Calculated properties

(11$\bar{2}$0) ordered AlP$_{0.5}$As$_{0.5}$ surface in R3m, #160, 5.9 Å film
functional: HSE06@PBE
computed band gap: 0.96 eV